Crystal  Space group  System  Method  Result
orthorhombic Rb8SSb2  Immm, no. 71  -  r2SCAN+rVV10  formation energy -0.69 eV per atom
monoclinic S3Tl2U  P21/m, no. 11  -  r2SCAN+rVV10  volume 27.9 Å³ per atom
tetragonal Cl6GaInNp  P42nm, no. 102  237Np Mössbauer spectroscopy  r²SCAN  isomer shift against NpAl2 (Np) -3 mm/s
tetragonal Hf2PdZn  P4/mmm, no. 123  -  r²SCAN  plasma frequency 4.43 eV; rms Fermi velocity 4.18 ×10⁵ m/s; resistivity times mean free path 11.1 ×10⁻¹⁶ Ω m²; lowest plasma frequency 4.32 eV; highest plasma frequency 4.63 eV; resistivity times mean free path along best axis 10.0 ×10⁻¹⁶ Ω m²
orthorhombic CaFe4O12Sr3  Amm2, no. 38  -  r2SCAN+U  density 5.30 g/cm³
orthorhombic CaCu2Si4Y  Amm2, no. 38  -  r²SCAN  permittivity at 633 nm (ε1) 4.3; permittivity at 633 nm (ε2) 22
trigonal AgCl6LiU  P-31c, no. 163  -  r2SCAN+U  other spins edge below the valence band top 0.50 eV; other spins edge above the conduction band bottom 0.94 eV
Cs3TaF8  P63mc  -  r²SCAN  electron density of states mass 41 m_e; effective density of conduction states at 300 K 6.6e+21 per cm³; distance to the next conduction band 0.00 eV; hole mass 14 m_e; hole density of states mass 14 m_e; effective density of valence states at 300 K 1.3e+21 per cm³